DFT results

Crystal & Symmetry & System & Method & Remark & Result \\
\hline
MnPS4 & C2/m, #12 & T = 600 K & r2SCAN+rVV10 & metallic, and in good metals electrons carry most of the heat; the lattice part leaves out scattering by electrons, so may be too high & lattice heat conductivity 9.4 W/(m K); isotopically pure lattice thermal conductivity 9.4 W/(m K); lattice thermal conductivity at a crystallite size of 100 nm 7.1 W/(m K); lattice thermal diffusivity αL 4.2 mm²/s; volumetric heat capacity at constant volume 2.23 MJ/(m³ K); heat-capacity-weighted phonon–phonon linewidth in per cent of frequency 2.9 \\
ZnAl & R-3m, #166 & - & r2SCAN meta-GGA & - & a-axis resistivity at 300 K 4.5 μΩ-cm; c-axis resistivity at 300 K 3.8 μΩ-cm \\
YZnAsO & P4/nmm, #129 & T = 600 K & r2SCAN meta-GGA & - & lattice heat conductivity 2.7 W/(m K); isotopically pure lattice thermal conductivity 2.7 W/(m K); lattice thermal conductivity at a crystallite size of 100 nm 2.2 W/(m K); lattice thermal diffusivity αL 1.2 mm²/s; volumetric heat capacity at constant volume 2.33 MJ/(m³ K); heat-capacity-weighted phonon–phonon linewidth in per cent of frequency 5.3 \\
sanbornite (barium disilicate) & - & - & r2SCAN meta-GGA & - & rms vibrational amplitude of O in the a direction at 298 K 0.102 Å; root-mean-square displacement of oxygen atoms along b at 298 K 0.104 Å; u_rms of O along c at 298 K 0.112 Å \\
KEuIrH6 & F-43m, #216 & - & r2SCAN meta-GGA & - & K RMS displacement per axis at 0 K 0.055 Å; Eu RMS displacement per axis at 0 K 0.039 Å; Ir RMS displacement per axis at 0 K 0.033 Å; H RMS displacement per axis at 0 K 0.140 Å \\
CaLaCuSi3 & Fmmm, #69 & - & r2SCAN meta-GGA & - & a-axis resistivity at 300 K 44 μΩ-cm; ρ (I ∥ b) at 300 K 92 μΩ-cm; c-axis resistivity at 300 K 32 μΩ-cm \\
Sr6YAl(BO3)6 & R-3, #148 & T = 300 K & r2SCAN meta-GGA & - & lattice thermal conductivity along the a axis 2.4 W/(m K); κL,b 2.4 W/(m K); κL,c 2.6 W/(m K) \\
BeSiAsP & I212121, #24 & electron transport & r2SCAN + spin-orbit coupling & - & thermoelectric power (TEP) at 900 K with doping of 1e+18 per cubic centimetre -561 μV K⁻¹; thermoelectric power (TEP) at 900 K with doping of 1e+19 per cubic centimetre -372 μV K⁻¹; thermoelectric power (TEP) at 900 K with doping of 1e+20 per cubic centimetre -202 μV K⁻¹; thermoelectric power (TEP) at 900 K with doping of 1e+21 per cubic centimetre -99 μV K⁻¹ \\